Computed values

| Compound | Space group | Theory | VB1–VB2 splitting [eV] |
|---|---|---|---|
| Li2SeI6 | R-3 | r²SCAN+rVV10 | 0.01 |